Calculated properties

isolated neutral Li–I atom pair, lowest electronic state found, classical scattering by the repulsive part of the potential, by centre-of-mass energy; scalar-relativistic CCSD(T) (remark: not checked against measurements); momentum-transfer cross section (at 100 eV) 2.34 Å²; momentum-transfer cross section (at 300 eV) 1.23 Å²; momentum-transfer cross section (at 1000 eV) 0.512 Å²; momentum-transfer cross section (at 3000 eV) 0.203 Å²
O-site vacancy in amorphous quaternary In–Ga–Zn–O, In:Ga:Zn = 1:3:2, 168-atom sample no. 7, Fermi level at the conduction band minimum, against ½O2; r2SCAN meta-GGA (remark: a learned potential made the glass; not checked against measurements); lowest formation energy plus long-range migration barrier (charge +2) 4.25 eV
pristine Mo(110), surface Mo atom (bonded to H and 10 Mo, and to C and Si of the adsorbate; 0.1 Å above the adsorbate-free surface's top heavy atom; one of 2 alike) beside the adsorbed product of the step SiHMe3 → SiMe3* + H*, coverage 0.89 per nm²; PBEsol ΔSCF on r2SCAN+rVV10 geometries (remark: its lab check passed, but had no case like this; the product may have lower forms); core-level Mo 3d5/2 binding energy (from the Fermi level, calibrated to one measured line) 227.82 eV; core-level Mo 3d5/2 binding-energy shift (relative to the substrate's own line) -0.08 eV
pristine Ru(0001), N atom (in C2H6N; bonded to 2 C, and to 2 Ru of the surface) of the adsorbed product of the step SiMe3* → SiMe2* + Me* (earlier: SiMe3(NMe2) dissociates at its bond to NMe2), coverage 0.99 per nm²; RPBE ΔSCF on r2SCAN+rVV10 geometries (remark: not checked against measurements; the product may have lower forms); core-level N 1s binding-energy shift (relative to N bonded to 2 C and Si in gaseous SiMe3(NMe2), after adding the adsorbate-free surface's work function) -0.31 eV
layered hexagonal AlN doped with 33.3 cat% Gd, held flat, clamped to the wurtzite phase's (0001) plane at +2% biaxial strain, one quasi-random Al32Gd16N48 cell; r2SCAN meta-GGA (remark: not checked against measurements); energy relative to the wurtzite film 280.5 meV per formula unit
amorphous SiO₂ surface bearing 4.1 OH groups per nm², bis(cyclopentadienyl)dimethylhafnium adsorbed on a full inhibitor layer of bis(dimethylamino)dimethylsilane (bound by SiMe2(NMe2)2 + H* → SiC4H12N* + C2H7N; 2.1 per nm²), less one molecule per cell,, 1.45 nm² cell; ωB97M-V//r2SCAN+rVV10 (remark: not checked against measurements; one patch of a glass that a learned potential made; the reference layer relaxed to a lower form; the slab has a lower form); molecular adsorption energy (negative if bound) -0.96 eV
adsorbed Si₂Cl₆ on amorphous HfO₂ at an OH coverage of 6.7 groups per nm², coverage 0.84 per nm², reacted: split into Si2Cl5 (on O) and Cl (unbound), 1 Si-Cl bond opened; RPBE-D3//r2SCAN+rVV10 (remark: not checked against measurements; one small patch, and a learned potential made the glass; other products may be lower); reactive adsorption energy from the gas (negative if exothermic) -1.89 eV
H-terminated Si(111) (one H per surface Si atom), etch step (*Si)SiBr3 + H2O(g) → *SiH + SiBr3(OH)(g) (H2O breaking the last Si-Si back bond), 1.15 nm² cell; r2SCAN+rVV10 (remark: its k-points omit Γ, so the gap may be too wide); lowest unoccupied level of the slab (after the step, with any gaseous product gone, relative to vacuum) -3.62 eV
amorphous Ta₂O₅ surface bearing 4.7 OH groups per nm², H2 adsorbed on a full inhibitor layer of (dimethylamino)trimethylsilane (bound by SiMe3(NMe2) + H* → SiC3H9* + C2H7N; 3.9 per nm²), 1.27 nm² cell; r2SCAN+rVV10 (remark: one patch of a glass that a learned potential made; the slab has a lower form); change in the cell's dipole moment on adsorption (positive if its positive end points outward) 0.01 e Å; zero-point correction to the adsorption energy 0.04 eV; harmonic entropy of adsorption (250 °C, 1 bar) -61 J/(mol K)
sapphire (aluminum(III) oxide), interstitial Fe atom, charge +1, spin 3/2, about Ci symmetry, nucleus: Al with 6 O at 1.84 to 2.03 Å and 1 Fe at 2.19 Å, 2.19 Å from the atom with the most spin, mean of 2 alike; DD-PBE0 on HSE06 geometries; quadrupole coupling eQVzz/h of ²⁷Al -6.20 MHz; net spin on the atom (in its Voronoi cell) -0.019 electrons
LiGe (space group I41/amd), r2SCAN structure; HSE06 hybrid DFT; ballistic conductance per area (across the (001) plane) 0.346 ×10¹⁵ S/m²; ballistic conductance per area (across the (100) plane) 0.411 ×10¹⁵ S/m²; ballistic conductance per area (across the (110) plane) 0.425 ×10¹⁵ S/m²; ballistic conductance per area (across the (101) plane) 0.410 ×10¹⁵ S/m²; ballistic conductance per area (across the (111) plane) 0.424 ×10¹⁵ S/m²
SrTiO₃ perovskite, (001) film at +1% biaxial strain, space group Ima2, pseudocubic axes a ≤ b; DFT-LDA (remark: not checked against measurements; its symmetry isn't settled; omits the quantum motion that keeps real SrTiO3 non-polar); mean polar displacement of Ti along a 0.065 Å; mean polar displacement of Ti along b 0.066 Å; mean polar displacement of Ti along c 0.000 Å
AlN (aluminium nitride), O incorporated on the N sublattice paired with Ge incorporated on the Al sublattice, in its lowest form at each charge; r2SCAN meta-GGA (remark: the pair may not be bound; not checked against measurements); relaxation volume (charge +2, Fermi level at the valence band top) 1.3 Å³; relaxation volume (charge +2, Fermi level at the conduction band bottom) 14.8 Å³; slope of the formation energy with tensile biaxial strain in the (001) plane (charge +2, Fermi level at the valence band top) 181 meV/%; slope of the formation energy with tensile strain under uniaxial stress along [100] (charge +2, Fermi level at the valence band top) 65 meV/%
beta-trisilicon tetranitride, interstitial O atom paired with C incorporated on the N sublattice, charge 0, spin 1/2, on the N site with 3 Si at a mean 1.74 Å, about Cs symmetry, nucleus: C with 1 O at 1.37 Å and 3 Si at 1.85 to 1.89 Å, part of the defect, 1.37 Å from the atom with the most spin; r2SCAN on HSE06 geometries; net spin on the atom (in its Voronoi cell) 0.133 electrons
Si₂H₆* dissociation to 2 SiH₃* on the Si termination of Mo₃Si(110); harmonic transition-state theory on RPBE//rev-vdW-DF2 (remark: an earlier saddle may be higher); log10 of the backward rate constant in s⁻¹ (300 °C, per site at unit coverages) 5.5; log10 of the reaction probability per collision from the gas (300 °C) -0.1
CO/CoSi(100) with mixed Co/Si termination; detailed balance with unit sticking on rev-vdW-DF2 (remark: this method missed its lab check on binding energies); log10 of the desorption rate constant in s⁻¹ (200 °C) -5.6; log10 of the desorption rate constant in s⁻¹ (300 °C) -1.9; log10 of the desorption rate constant in s⁻¹ (400 °C) 0.6